Calculations on Al4B6O15 (space group R3) with r2SCAN (remark: without LO-TO splitting) yield a highest phonon wavenumber at q = 0 (without LO–TO splitting) of 1420 1/cm.
Calculations on NaBeSb (space group P6_3/mmc, #194) (temperature: 300, grain: 50) with r2SCAN yield a maximum directional lattice thermal conductivity at 300 K from the Boltzmann transport equation with r2SCAN of 9.39 W m⁻¹ K⁻¹, a lattice thermal conductivity along the least conductive direction at 300 K (BTE, r2SCAN) of 1.42 W m⁻¹ K⁻¹, a lattice thermal conductivity anisotropy ratio κ_max/κ_min at 300 K (BTE, r2SCAN) of 6.64, an isotopically pure average lattice thermal conductivity at 300 K (r2SCAN, BTE) of 6.79 W m⁻¹ K⁻¹, a mean relative phonon linewidth at 300 K (BTE, r2SCAN) of 2.2 % and an off-diagonal fraction κ_OD/κ_L at 300 K (BTE, r2SCAN) of 1 %.